First-principles data

formula, system, method, remark, result
α-cristobalite SiO2(101) with 4.9 Si-H per nm², "etch step (*O)3SiH + HF(g) + NH3(g) → (*O)3SiF + H2(g) + NH3(g) (HF replacing H, with NH3 as the proton's relay), simulation box with 1.63 nm² in-plane area", HSE06-D3(BJ)//r²SCAN+rVV10, r2SCAN+rVV10 missed its lab check on barriers; a higher saddle may lie on the way; the saddle covers only a later part of the step, activation barrier relative to the adsorbed reactants 0.74 eV; ETS (relative to separated reactants) -0.16 eV
"dimerized Si(100)-(2×1), θ(H) = 1 ML, one H on every dimer atom", "reaction Si-H* + Si(nPr)(OMe)3 → Si-Si(nPr)(OMe)2* + MeOH (ligand exchange on a hydrogen-ended surface), slab model with a 1.18 nm² lateral cell", RPBE//r²SCAN+rVV10, not checked against measurements, "activation barrier relative to the adsorbed state 2.26 eV; TS energy vs. separated reactants 2.61 eV; energy barrier of the reverse surface reaction, from adsorbed products 1.17 eV; overall activation energy, largest rise from any state to a later one, with desorption included 2.61 eV"